Simulation summary

As2 Cu1 U1 [P4/nmm] was studied in SCAN+rVV10, where its calculated band gap equals 0.00 eV.